Computed values

## amorphous Si₃N₄ film surface with NH₂ and NH site densities of 4.3 and 4.3 nm⁻², respectively, bis(2,4-dimethylpentadienyl)ruthenium adsorbed on a full inhibitor layer of acetic acid (bound by AcOH + NH2* → C2H3O2* + NH3; 4.3 per nm²), less one molecule per cell,, supercell area 1.16 nm², p_gas = 10 Pa
transition-state theory on r2SCAN+rVV10 results
remark: not checked against measurements; one patch of a glass that a learned potential made; the slab has a lower form; with estimated vibrations
log10 of the equilibrium fractional coverage by the intact molecule at 250 °C, ignoring reactions: -7.3